Simulation summary

The reaction O-AlMe2* + O3 → O-AlMe(OOOMe)* (oxidant's insertion; following O-H* + AlMe3 → O-AlMe2* + CH4; the grafted Al is bonded to one O and one OH of the surface) on SiO2(101) surface (α-cristobalite) bearing 4.9 OH/nm² as single silanols (lateral cell area of 1.63 nm²) was studied in HSE06-D3(BJ)//r²SCAN+rVV10 (remark: not checked against measurements), where its product energy referenced to the separated reactants equals -3.22 eV and its reaction energy at the most stable site found, from separated reactants to product equals -3.69 eV.
Within r²SCAN+rVV10//rev-vdW-DF2, cyclo[CH(O)CHCHCH2CHCH]_ad + O_ad → cyclo[CH(O)CHCHCHCHCH]_ad + OH_ad on the (100) surface of Rh (remark: not checked against measurements) is found to have a ΔE_rxn (species adsorbed separately) of -0.48 eV.
the elementary step CH3I* → CH3* + I* on the Si-terminated (210) surface of HfSi (cell with b < c < a) was studied in RPBE//rev-vdW-DF2 (remark: not checked against measurements), where its ΔE_rxn (species adsorbed separately) equals -0.73 eV.
Within PBE0-D3(BJ) on r²SCAN+rVV10 geometries, the reaction La-O + H2S → La-SH + H-O of one molecule with one La-O bond in non-crystalline La2Si2O7 (minimum over the sampled bonds of this type) (remark: the same calculation in r2SCAN+rVV10 missed its lab check on reaction energies; a learned potential made the glass; the search is unsure in glasses with a metal; the attacked bond doesn't fully break) is found to have a reaction energy relative to the gas-phase molecule and the pristine glass (negative = exothermic) of -1.30 eV.
the reaction SiH4* → SiH3* + H* on Si-terminated IrSi(011) (axes b < a < c) precovered with 4.4 PF3 per nm² (lateral cell area: 1.57 nm²) was studied in r²SCAN+rVV10//rev-vdW-DF2 (remark: not checked against measurements; an adsorbed state may be short-lived), where its ΔE_rxn (species adsorbed separately) equals -0.93 eV.
the reaction Al(CH3)Cl* → AlCl* + CH3* on Al-terminated D0₂₃-ZrAl3(110) was studied in rev-vdW-DF2 (remark: this method puts whole depositions too far uphill), where its ΔE_rxn (species adsorbed separately) equals 0.43 eV.
the reaction Co(tmeda)Cl2* + H* → Co(tmeda)Cl* + HCl* on Co/Si-terminated CoSi2(110) (tmeda: tetramethylethylenediamine) was studied in RPBE//rev-vdW-DF2 (remark: this method puts whole depositions too far uphill), where its ΔE_rxn (species adsorbed separately) equals 0.07 eV.
the reaction AlCpI* → AlI* + (Cp)* on Al/Cu-terminated η2-CuAl(001) (axes b < c < a) was studied in rev-vdW-DF2 (remark: this method puts whole depositions too far uphill; an adsorbate has partly split), where its ΔE_rxn (species adsorbed separately) equals -0.32 eV.
the reaction CH3CO* → CH3* + CO* on Ir(100) was studied in r²SCAN+rVV10//rev-vdW-DF2 (remark: not checked against measurements), where its ΔE_rxn (species adsorbed separately) equals -0.51 eV.
The etch step *AlF + *O + HF(g) + HF(g) → *AlF-F + *O-H + HF(g) (HF splitting its H-F bond over AlF and O, with a second HF as the proton's relay) on a-Al2O3 with 7.2 F atoms/nm² (at a site with one Al whose initial F bond is 1.78 Å and whose O bonds are 1.80, 1.88, 1.88 and 1.88 Å, lateral cell area 1.11 nm²) was studied in r²SCAN+rVV10 (remark: not checked against measurements; one patch of a glass that a learned potential made; one site of one small amorphous model; other bonds change too; the surface is metastable, as it has a lower form), where its ΔE_r for the most favorable site identified (isolated reactants → isolated products) equals -1.40 eV.
Within RPBE//rev-vdW-DF2, formation of cyclo[CH2CH2CH2CHCH]* and H* from cyclo[CH2CH2CH2CH2CH]* on the Cu(111) facet (remark: not checked against measurements) is found to have a ΔE_rxn (species adsorbed separately) of -0.11 eV.
Within optB88-vdW//rev-vdW-DF2, the surface reaction CH3N(C)CH2CHCH2_ads → CH3N(C)CH2CCH2_ads + H_ads on single-crystal Ni(111) (remark: not checked against measurements) is found to have a ΔE_rxn (species adsorbed separately) of 0.20 eV.
the dissociation of adsorbed Al(CH3)3 into adsorbed Al(CH3)2 and CH3 on the Al/Co-terminated CoAl(110) surface bearing 3.3 CH2CHCH2 per nm² (lateral cell area: 0.91 nm²) was studied in RPBE//rev-vdW-DF2 (remark: this method puts whole depositions too far uphill), where its ΔE_rxn (species adsorbed separately) equals -1.14 eV.
Within r²SCAN+rVV10, the reaction Si-O + HBr → Si-Br + H-O of one molecule with one Si-O bond in organosilicate glass (SiCOH) with one methyl group to three Si (modelled as Si30C10O55H30) (at one 1.65 Å bond picked for a low transition state, with the attacked Si bonded to 3 O and 1 C, and the leaving O to 2 Si at an angle of 122° to the bond) (remark: this method missed its lab check on reaction energies; the glass is a bond-switching model) is found to have a reaction energy relative to the gas-phase molecule and the pristine glass (negative = exothermic) of 0.23 eV.
N2O* → NO* + N* on Mo(110) precovered with 8.9 Cl/nm² (lateral cell area: 1.12 nm²) was studied in optB88-vdW//rev-vdW-DF2 (remark: not checked against measurements; the layer rearranges into a higher form than its reference, and a lower one may exist; an adsorbed state may be short-lived), where its ΔE_rxn (species adsorbed separately) equals -1.58 eV.
Within r²SCAN+rVV10, the reaction Ga(CH3)3(g) → Ga(CH3)2* + CH3* (dissociative adsorption; Ga(CH3)2 goes to the As atom and CH3 to the Al atom) at two bonded surface atoms (bare Al and bare As) on adsorbate-free GaAs(110) (lateral cell area of 1.35 nm²) (remark: not checked against measurements) is found to have a product energy referenced to the separated reactants of -1.69 eV.
Within rev-vdW-DF2, the reaction NiH(tmeda)Cl* → Ni(tmeda)Cl* + H* on Al-terminated Ni2Al3(10-11) (tmeda: tetramethylethylenediamine) (remark: this method puts whole depositions too far uphill) is found to have a ΔE_rxn (species adsorbed separately) of -0.02 eV.
Within rev-vdW-DF2//r²SCAN+rVV10, the etch step (*Ge)GeCl3 → *GeCl + GeCl2(g) (GeCl2 leaving) on H-covered Ge(111) with one adatom bound to each topmost Ge (1.25 nm² slab model) (remark: r2SCAN+rVV10 missed its lab check on desorption) is found to have a ΔE_r (final state: separated products) of 0.86 eV and an E_des of the gaseous product of 0.53 eV.
the acac* → CH3CCHC(CH3)O* + O* step on the Al/Ru-terminated (110) facet of RuAl (acac: acetylacetonate) was studied in optB88-vdW//rev-vdW-DF2 (remark: not checked against measurements), where its ΔE_rxn (species adsorbed separately) equals -0.53 eV.
scission of surface-bound CH3NCH into surface-bound CH3N and CH on the Si/Ti termination of Ti5Si3(0001) was studied in optB88-vdW//rev-vdW-DF2 (remark: not checked against measurements; the program warned about an electronic state), where its ΔE_rxn (species adsorbed separately) equals -1.12 eV.
The reaction O-H* + O-Zr(NEtMe)3* → (O)2Zr(NEtMe)2* + HNEtMe (later ligand exchange; following O-H* + Zr(NEtMe)4 → O-Zr(NEtMe)3* + HNEtMe; the grafted Zr is bonded to one O and one OH of the surface) on a-Ta2O5 surface, OH coverage 4.7 nm⁻² (lateral cell area of 1.27 nm²) was studied in HSE06-D3(BJ)//r²SCAN+rVV10 (remark: not checked against measurements; may be largely strain; one patch of a glass that a learned potential made), where its reaction energy including product desorption equals -0.11 eV, its energy of reaction to the adsorbed products (desorption not included) equals -1.16 eV and its ΔE_des of the gaseous product equals 1.06 eV.
Within RPBE//r²SCAN+rVV10, the ligand transfer F* + CCl4 → Cl* + CFCl3, which hands Cl to a top Al atom (originally bonded to 5 F) on alpha-AlF3 (01-12), 5-fold coordinated site (A = 1.92 nm² per surface cell) (remark: not checked against measurements; the ligand ends on another atom) is found to have a ΔE_rxn (separated reactants → separated products) of 0.20 eV and an energy change on desorption of the gaseous product of -0.90 eV.
Within RPBE//rev-vdW-DF2, *CH3C(CH3)NCH → *CH3C(CH3)N + *CH on the Al-terminated (100) facet of NiAl (remark: not checked against measurements) is found to have a ΔE_rxn (species adsorbed separately) of -1.09 eV.
The reaction In-O + HCl → In-Cl + H-O of one molecule with one In-O bond in non-crystalline In2O3 (site-averaged over 2 representative bonds) was studied in PBE0-D3(BJ) on r²SCAN+rVV10 geometries (remark: the same calculation in r2SCAN+rVV10 missed its lab check on reaction energies; a learned potential made the glass; the search is unsure in glasses with a metal; at some sites it includes a lasting rearrangement of the glass), where its reaction energy relative to the gas-phase molecule and the pristine glass (negative = exothermic) equals 0.83 eV.